According to DFT-r2SCAN, CdSn₃Se₄ (space group P4/mmm, No. 123) has a unit cell dimension a of 4.215 angstrom, a unit-cell edge length c of 11.82 angstrom, a calculated density of 6.203 g/cm3 and an average nearest-neighbour interatomic distance of 2.886 angstrom.
At the rVV10 level, VPt₂S₃Se₃ (space group P3m1, No. 156) shows a unit cell dimension a of 3.626 angstrom, a unit-cell edge length c of 16.09 angstrom, a calculated density of 7.015 g/cm3 and an average nearest-neighbour interatomic distance of 2.487 angstrom.
According to DFT-r2SCAN, MgCdO₂ (space group R3m, No. 160) (at 2 GPa) has a unit cell dimension a of 3.347 angstrom, a unit-cell edge length c of 16.96 angstrom, a calculated density of 5.109 g/cm3, an average nearest-neighbour interatomic distance of 2.010 angstrom, a shortest Mg–neighbor distance in the first coordination shell of 1.933 angstrom and a longest Mg bond length in the first coordination shell of 2.017 angstrom.
At the DFT-PBEsol level, SrInAlGe₂ (space group P3m1, No. 156) shows a unit cell dimension a of 4.357 angstrom, a unit-cell edge length c of 7.425 angstrom, a calculated density of 5.097 g/cm3 and an average nearest-neighbour interatomic distance of 2.746 angstrom.